Formula	Case	Functional	Remark	Result
interstitial H atom in the subsurface layers of the Co/Si-terminated CoSi2(110) slab	H areal density 1.2 nm⁻², energetically preferred site between 2.15 and 4.3 Å deep	rev-vdW-DF2	-	maximum relaxation distance of any host atom 0.21 Å; host-lattice strain energy 0.21 eV
calcium- and hafnium-codoped wurtzite AlN, with 16.7% and 16.7% of cation sites occupied, respectively	(0001) epitaxial film, 0% biaxial strain, alloy modeled by one Al32Ca8Hf8N48 SQS	r2SCAN+rVV10	-	average Born dynamical charge of Al transverse to the c axis 2.63 e; mean Z*_33 of Al (3 ∥ c) 2.74 e; average Born dynamical charge of Ca transverse to the c axis 2.18 e; mean Z*_33 of Ca (3 ∥ c) 2.24 e; average Born dynamical charge of Hf transverse to the c axis 3.49 e; mean Z*_33 of Hf (3 ∥ c) 3.81 e
methyl-functionalized amorphous SiO2 (model of SiOCH) with 2.8 Si-CH3/nm² and 1.4 OH/nm²	reaction O-H* + GeH4 → O-GeH3* + H2, supercell area of 1.45 nm²	ωB97M-V//r2SCAN+rVV10	not checked against measurements; one patch of a glass that a learned potential made; the slab may have a lower form	energy of the adsorbed products relative to the separated reactants -0.36 eV; reaction energy from the separated reactants to the separated products -0.29 eV; energy of desorption of the volatile product 0.07 eV
tetragonal (P42/nmc) ZrO2 with Ge on 12.5% of the cation sites, with the dopants filling adjacent cation planes in turn, normal to the polar phase's a axis	stress-free, Zr28Ge4O64 cell	DFT (LDA)	not checked against measurements; the tetragonal cell is distorted, and is tetragonal only on average	one third of the trace of the optical dielectric tensor 5.45
amorphous InGaZnO4	O atom (bonded to 2 Ga and 1 Zn; 3.45 Å from the defect) at interstitial H (charge -1; as H on metal; nearest metals Zn at 1.6 Å, Ga at 1.9 Å, Zn at 2.7 Å, Zn at 3.0 Å and Zn at 3.6 Å)	DFT-r2SCAN	not checked against measurements; a learned potential made the glass; usually not the lowest form at this charge; without the cell's charged background, about 0.2 eV higher per unit of positive charge; with the core hole its sign may differ	O 1s BE shift (initial state only) vs. mean O BE of the defect-free film -0.17 eV; ΔE_B(O 1s, initial state) with respect to the same site in the defect-free cell -0.08 eV
gas-phase reaction HfCp2Me2 + HF → HfCpMe2F + CpH	-	transition-state theory on r2SCAN-D4//PBE0-D3(BJ)	not checked against measurements; the barrier from the reactants' complex may be much higher	log10 k_eff (s⁻¹) per molecule at 100 Pa co-reactant pressure and 200 °C -1.4; log10 k_eff (s⁻¹) per molecule at 100 Pa co-reactant pressure and 300 °C -0.6; log10 k_eff (s⁻¹) per molecule at 100 Pa co-reactant pressure and 400 °C 0.0
polar orthorhombic (Pca21) Hf0.5Zr0.5O2	(111) film at +3% biaxial strain, one quasi-random Hf16Zr16O64 cell, single domain, axis 1 the long one and 3 along the polarization as counted from fluorite	r2SCAN+rVV10	not checked against measurements	e33 piezoelectric coefficient -1.85 C m⁻²; e31 piezoelectric coefficient -3.53 C m⁻²; e32 piezoelectric coefficient -2.33 C m⁻²; e15 piezoelectric coefficient -0.56 C m⁻²; e24 piezoelectric coefficient 0.73 C m⁻²
amorphous In-Ga-Zn oxide (In:Ga:Zn = 1:2:1)	O atom (neighbours Ga at 1.85 Å (which has 4 O), Ga at 1.86 Å (5 O), In at 2.23 Å (6 O)), defect-free, quenched sample 1, 1 eV broadening, energy scale calibrated to ZnO's measured peak	r2SCAN with a full core hole	such values missed their lab check; a learned potential made the glass	oxygen K-edge XAS onset (0.25 Mb cross-section threshold) 532.15 eV; spectral centroid E_c of the oxygen K-edge absorption in the range 528 to 548 eV 538.51 eV; O K-edge XANES peak energy (peak 1 of 2) 533.5 eV; O K-edge XAS peak position (peak 2 of 2) 537.3 eV